First-principles data

| compound | symmetry | case | method | result |
|---|---|---|---|---|
| Cu₂InAlO₄ | No. 12 | +0.5% equibiaxial strain in (001) | RPBE | energy relative to the unstrained cell 0.499 meV/atom; mean in-plane stress, positive in tension 1.247 GPa |
| tetragonal perovskite PbTiO₃ | - | +3% strain along [110], no Poisson relaxation | MACE-MPA-0 (machine-learned potential) | energy relative to the unstrained cell 8.068 meV/atom; uniaxial stress, positive in tension 5.879 GPa |
| Zn₂SeTe | No. 156 | -1.5% equibiaxial strain in (112̄0), other strain components zero | PBE+D3 | energy relative to the unstrained cell 4.339 meV/atom; mean in-plane stress, positive in tension -1.905 GPa |
| AuInO3 | C2/c | -3% biaxial strain in the (010) plane | PET-MAD-S 1.6 (machine-learned potential) | energy relative to the unstrained cell 16.51 meV/atom; mean in-plane stress, positive in tension -6.924 GPa |